Simulation summary

crystal  space group  theory  result
Ag2Te4O11  P-1  r2SCAN meta-GGA  electron effective mass m_e* (9° off the b-axis) 0.75 m0; m_e* (9° from a*) 1.2 m0; effective electron mass at 3° to the ab-plane normal 1.9 m0
Ba2La2MnW2O12  R-3m, no. 166  r²SCAN+U  electron effective mass in the ab plane 2.1 m0; m_e* along c 20 m0
ordered Hg0.5Cd0.5Se  Pmn21, no. 31  r²SCAN+rVV10  electron mass parallel to the a-axis 0.031 m0; electron effective mass along b 0.035 m0; m_e* along c 0.039 m0
TbYGeBr2  P3m1, no. 156  r²SCAN+rVV10  electron effective mass in the ab plane 0.23 m0; m_e* along c 1.1 m0
C10H18BaN2O18  C2/m, no. 12  r²SCAN+rVV10  effective electron mass at 18° to the ab-plane normal 1.8 m0; electron effective mass along b 6.8 m0; effective electron mass at 18° to the a direction 10 m0
K3Cu3Nb2Se8 (potassium copper niobium selenide)  C2/c, no. 15  r²SCAN+rVV10  electron effective mass along b 2.0 m0; electron mass 20° off the [101] direction 6.2 m0; electron mass 11° off the [10−1] direction 20 m0
ZnNiPtO4 (zinc nickel platinum oxide)  Imma, no. 74  r²SCAN+U  m_e* along c 0.42 m0; electron mass parallel to the a-axis 0.45 m0; electron effective mass along b 0.62 m0
gamma-Bi2MoO6  -  r2SCAN meta-GGA  m_e* along c 1.0 m0; electron mass parallel to the a-axis 2.2 m0; electron effective mass along b 26 m0
CaCeN2 (calcium cerium nitride)  R-3m, no. 166  r2SCAN meta-GGA  electron effective mass in the ab plane 14 m0; m_e* along c 5.1 m0
Li2Fe2TiO5 (lithium iron titanium oxide)  P1, no. 1  r²SCAN+U  m_e* along [1−10] 2.1 m0
MgAs4  P41212  r2SCAN meta-GGA  electron effective mass in the ab plane 1.4 m0; m_e* along c 1.3 m0
HgSc(CO3)2  P-1, no. 2  r2SCAN meta-GGA  effective electron mass at 4° to the a direction 3.8 m0; electron mass 10° off the [011] direction 12 m0; electron mass 13° off the [01−1] direction 15 m0